Simulation summary

Mn6AlGe [P4/mmm]
functional: DFT-r2SCAN
product of electrical resistivity ρ and carrier mean free path λ: 18.0 ×10⁻¹⁶ Ω m²
highest plasma frequency ωp in any direction: 3.23 eV
resistivity × MFP along the best axis: 15.6 ×10⁻¹⁶ Ω m²